According to r2SCAN, Sr6PtC2N7(110) (P2_12_12) (Sr-terminated, with N, Sr, N and 2 N beneath) has a vacuum work function of 2.0 eV.
At the r2SCAN with HSE06 band edges level, V_Se in kesterite copper magnesium tin selenide (in the growth limit that most favours this defect) (remark: further charges may be stable) shows a defect formation enthalpy with the Fermi energy at midgap of 1.44 eV.